crystal & space group & case & theory & remark & result \\
\hline
ScAlO₃ (scandium aluminum oxide) & R32 & (112̄0)-plane biaxial strain: -1.5% & PBEsol & - & calculated smallest direct gap 4.466 eV \\
GaScO₃ (gallium scandium oxide) & R3c & - & LDA & - & formation energy -2.99 eV per atom \\
LaRu3GeSi & P63/mmc & - & SevenNet-l3i5 (machine-learned potential) & doubtful & energy relative to the P-6c2 order -18.27 meV/atom \\
LiZnP (lithium zinc phosphide) & F4̄3m & (001)-plane biaxial strain: -1% & PBEsol & - & electron effective mass 0.31 electron masses \\